Simulation summary

Zn2CuAl2Te6 (space group P1, #1) was studied in DFT (LDA) (remark: doubtful: it includes the strain energy of another functional's geometry), where its energy of mixing from Zn3Al2Te6 and Cu3Al2Te6 in the R3 structure equals 12.25 meV/atom.